DFT results

* W (space group Im-3m), solute Cu on the (110) surface, unreconstructed, with the step along [1-11], on the vicinal (5 4 -1) surface with terraces 11.6 Å wide, one Cu per 8.2 Å of step: r²SCAN+rVV10 on rescaled PBEsol geometries (remark: not checked against measurements) binding energy to the step (from its best terrace site to its best step site, positive if it gathers at steps) 0.54 eV, change in the step energy per length (on moving the Cu from the terrace to the step) -65 meV/Å, log10 of the ratio of its best step site's occupancy to its best terrace site's (dilute Boltzmann estimate at 25 °C) 9.1, log10 of the ratio of its best step site's occupancy to its best terrace site's (dilute Boltzmann estimate at 200 °C) 5.7, log10 of the ratio of its best step site's occupancy to its best terrace site's (dilute Boltzmann estimate at 400 °C) 4.0
* copper (space group No. 225), tungsten impurity atom on the (100) facet, unreconstructed vicinal (9 -1 1) surface, steps along [011], terrace width 11.4 Å, one W atom per 7.6 Å of step length: r²SCAN+rVV10 on rescaled PBEsol geometries (remark: not checked against measurements; a single point with large forces left, so relaxing it would change the energy; relaxed with another moment than this method's) binding energy to the step (from its best terrace site to its best step site, positive if it gathers at steps) 0.65 eV, change in the step energy per length (on moving the W from the terrace to the step) -86 meV/Å, log10 of the ratio of its best step site's occupancy to its best terrace site's (dilute Boltzmann estimate at 25 °C) 11.0, log10 of the ratio of its best step site's occupancy to its best terrace site's (dilute Boltzmann estimate at 200 °C) 6.9, log10 of the ratio of its best step site's occupancy to its best terrace site's (dilute Boltzmann estimate at 400 °C) 4.9